First-principles data

| Compound | Space group | System | Theory | Mean nearest-neighbour (NN) spacing [angstrom] | z_max − z_min of the slab's atomic positions [angstrom] | Minimum interatomic distance [angstrom] |
|---|---|---|---|---|---|---|
| Zn6Pd5(010) surface | C2/m, #12 | t_film = 12.8 Å | r2SCAN | 2.556 | 10.74 | 2.528 |